DFT results

Q: What does a hydrogen-like model (on r²SCAN's band mass) give for sodium substituting for calcium in SnCa3Te4 in Cmmm (remark: a hydrogen-like estimate)?
A: The E_A − E_V is 0.03 eV and the distance of the deepest charge transition level from the closer band edge is 0.03 eV.

Task: estimate the r²SCAN+rVV10 result for Pt3ScK in P4mm.
Answer: volume 24.8 Å³/atom

Q: What does DFT-r2SCAN give for the (1 1 1) surface plane of AuAg7P8N16 in P-4 (remark: may be polar)?
A: The surface energy is 1.42 J/m².

Q: What does DFT-HSE06 give for Al2Ga4O9 in C2/m?
A: The formation energy is -2.35 eV atom⁻¹.

Task: estimate the DFT-r2SCAN result for Pb2Nb7C6 in P-3m1.
Answer: net magnetic moment μ 0.00 μB per atom

Task: estimate the r²SCAN+rVV10 result for the (0 0 1) surface plane of Al2In2LiAs3Se2 in I-4m2.
Answer: surface energy 0.50 J/m²

Task: estimate the DFT-r2SCAN result for BaCo2As2O8 in R-3.
Answer: modulus of elasticity in shear 40 GPa and E-modulus 100 GPa

Task: estimate the DFT-r2SCAN result for the (10-10) surface plane of VTa3P4 in P6_3/mmc.
Answer: surface energy 2.33 J/m²